Computed values

| Crystal | Case | Theory | Remark | Result |
|---|---|---|---|---|
| reaction Rh(Me-amd)* → Rh(CH3NC(CH3)NCH2)* + H* on Al/Rh-terminated RhAl(110) | Me-amd: N,N'-dimethylacetamidinate | harmonic transition-state theory on rev-vdW-DF2 | this method missed its lab check on barriers; the barrier may be too low, as DFT didn't follow the whole path | log10 of the rate constant of the forward reaction in s⁻¹ at 200 °C 8.2; log10 of the rate constant of the forward reaction in s⁻¹ at 300 °C 9.2; log10 of the rate constant of the forward reaction in s⁻¹ at 400 °C 9.9; lg(k$_{rev}$/s⁻¹) at 300 °C, site-normalised, unit coverages 6.0 |
| Si•(Si₂O) dangling bond near the SiO$_2$/Si$_{0.75}$Ge$_{0.25}$(001) interface with the Si$_{0.75}$Ge$_{0.25}$ held to the Si in-plane lattice | 0.7 Å into the Si0.75Ge0.25 from interface 2, total charge 0, reaction: Si-H + H′2 → Si-H′ + HH′ | HISS | one path at one site in one model; the products have a lower arrangement; the same calculation in HSE06 missed its lab check | E$_a$,rev 1.54 eV; energy of reaction (final minus initial state) 0.12 eV |
| amorphous gallium zinc oxide with an atomic Ga:Zn ratio of 1:5 | O atom (neighbours Zn at 1.84 Å (which has 3 O), Zn at 1.89 Å (4 O), Zn at 1.94 Å (4 O); 2.89 Å from the defect) at an O vacancy (charge 0; the missing O was bonded to 1 Ga and 2 Zn; nearest metals Ga at 1.6 Å, Zn at 1.7 Å, Zn at 2.4 Å, Zn at 2.8 Å and Zn at 2.8 Å) | r²SCAN | not checked against measurements; a learned potential made the glass; with the core hole its sign may differ | O 1s XPS binding energy shift (initial-state approximation) referenced to the mean of all O sites in the defect-free film -0.49 eV; ΔE$_B$(O 1s, initial state) with respect to the same site in the defect-free cell 0.45 eV |
| two-atom system of uncharged F and Rb in free space | lowest electronic state found, the interaction energy over the bare nuclei's repulsion | scalar-relativistic r2SCAN | not checked against measurements | ratio of the interatomic potential to the unscreened nuclear Coulomb repulsion at 1.6 Å -7.68e-05; ratio of the interatomic potential to the unscreened nuclear Coulomb repulsion at 1.8 Å -0.00126 |